Calculated properties

[HSE06 ΔSCF on r2SCAN+rVV10 geometries] a-HfO₂ (6.7 F/nm²), O atom (bonded to N, and to Hf of the surface) of intact adsorbed N2O, areal coverage of 0.84 per square nanometer (remark: its lab check passed, but had no case like this; one small patch, and a learned potential made the glass; the surface is metastable, as it has a lower form): O 1s binding energy (referenced to the vacuum level of the adsorbate-free surface, calibrated to one measured line) = 541.68 eV, XPS chemical shift of O 1s from the substrate component = 6.06 eV